the Al vacancy on Al/Cu-terminated θ-CuAl2(101) (lowest-energy displacement pattern found for the top atoms in the termination's own unit cell) was studied in DFT (PBEsol) (remark: not checked against measurements; its lowest form is Al vacancy plus Al on Cu's site plus Cu on Al's site; this form of the face wouldn't be stable in equilibrium), where its effective formation energy (against the bulk, stoichiometric crystal at 300 °C) equals 0.03 eV. Within DFT (PBEsol), the Al adatom on Al/Ti-terminated D022 Al3Ti(112) (without surface reconstruction) (remark: not checked against measurements; this ideal face wouldn't be stable in equilibrium) is found to have an effective formation energy (against the bulk, stoichiometric crystal at 300 °C) of 0.62 eV.